{"compound": "baddeleyite-type HfO₂", "system": "Fᵢ, net spin 1 μB at charge 0 and 0 μB at charge -1, in a metastable form at charge -1", "method": "DD-r²SCAN + one-dimensional multiphonon theory with HSE06 coupling", "remark": "the host also self-traps holes; from an extrapolated curve; such values missed their lab check badly, and real capture can be far faster", "direct multiphonon capture cross-section at 300 K (hole capture at charge -1) [cm²]": 2.2e-15}